DFT results

| crystal | space group | system | functional | remark | result |
|---|---|---|---|---|---|
| RhPt8Pd2 | C2/m | (001) surface, 11.9 Å film | PBEsol | - | E_surf 2.2 J/m^2 |
| Ni2Cu2Pd4Mn | Imm2, #44 | - | MACE-MPA-0 (machine-learned potential) | - | volume 14 Å³/atom |
| CaHfS3 | Pnma | - | HSE06 | - | calculated bandgap 2.3 eV |
| Al2AsBi | I-42d, #122 | (110)-oriented surface, 6.4 Å film | rev-vdW-DF2 | - | WF 4.9 eV |
| V3Rh2Pt | P4/mmm | (110) surface, 7.6 Å film | PBEsol | - | E_surf 3.0 J/m^2 |
| V2ScB6 | P6/mmm, #191 | (10-10)-oriented surface, 13.6 Å film | HSE06 | - | WF 5.6 eV |
| Ru5NbTi4 | P4/mmm, #123 | - | MACE-MPA-0 (machine-learned potential) | - | isotropic shear modulus μ (Hill approximation) 78.74 GPa; Young's modulus (Voigt–Reuss–Hill average) 211.2 GPa; C11 377.7 GPa; C12 131.0 GPa; C13 170.0 GPa; C33 301.0 GPa |
| BiGdO3 | Cm, #8 | - | r2SCAN | - | magnetic moment per atom 1.4 μB per atom |
| AsOF | Pna21, #33 | Si substitutional on As, 1 in 8 | HSE06+D3 | - | a 6.222 Å; lattice parameter b 7.784 Å; lattice constant c 4.568 Å; average bond length at the dopant site (3 nearest neighbors) 1.626 Å; relative change in volume per atom 0.646 % |
| IrSrSi | P4/nmm, #129 | (100)-oriented surface, 8.2 Å film | HSE06 | - | DOS within ~0.2 eV of EF 0.428 states/eV per atom |
| Y8CP3Se3 | R-3m, #166 | neutral C interstitial, 30-atom cell | PBEsol | - | DOS within ~0.4 eV of EF 0.425 states/eV per atom |
| PtZrS3Se | P3m1, #156 | neutral Pt vacancy defect, 24-atom cell, from the pure elements | LDA | doubtful: it includes the strain energy of another functional's geometry | ΔEf 3.8 eV |
| ZrHf4S9Se | P3m1, #156 | neutral S interstitial, 45-atom cell, from the pure elements | r²SCAN+D3(BJ) | - | ΔEf 1.3 eV |
| wurtz-stannite MnCu2SiSe4 | - | Pd substitutional on Cu, 1 in 8 | HSE06 | - | calculated maximum gap around the Fermi energy 1.036 eV; calculated occupied-unoccupied gap 1.036 eV; net spin magnetic moment per cell 19 μ_B; largest single-site spin moment (m_max) 4.546 μ_B |
| VMo3S3Se5 | P3m1, #156 | Ti substitutional on Mo (site 1 of 3), 1 in 9 | r2SCAN | doubtful | net spin magnetic moment per cell 3.53 μ_B |
| Cu3InO2 | Cmce, #64 | - | SevenNet-l3i5 (machine-learned potential) | - | incompressibility 51 GPa |
| Ca5Ge3H | I4/mcm, #140 | neutral H interstitial, 36-atom cell | LDA | - | DOS within ~0.4 eV of EF 0.449 states/eV per atom |
| Fe7Al | I4/mmm | Si substituting for Al, 1 in 4 | r2SCAN | doubtful | substitution energy -0.2 eV |
| LaY4Al2 | R-3m | - | r²SCAN+SOC | - | heat of formation -0.2 eV atom⁻¹ |
| PdTiZr | P4/mmm, #123 | - | PET-OMAD-S (machine-learned potential) | - | lowest optical phonon frequency at Γ (imaginary shown as negative) 88.20 1/cm |
| AlNi2V | P4/mmm, #123 | (110)-oriented surface, 3.7 Å film | PBEsol+SOC | - | magnetic moment per atom 0.2 μB per atom |
| RhCaSi | P4/nmm, #129 | As substitutional on Si, 1 in 8 | BEEF-vdW | doubtful: it includes the strain energy of another functional's geometry | substitution energy -0.1 eV |
| Cs2LiAlCl6 | P-3m1 | Sn substituting for Al, 25% Sn | PBEsol | - | net spin magnetic moment per cell 1 μ_B; largest single-site spin moment (m_max) 0.281 μ_B |
| InCdTiCl6 | P312 | - | PET-OMat-S (machine-learned potential) | - | heat of formation -1.4 eV atom⁻¹ |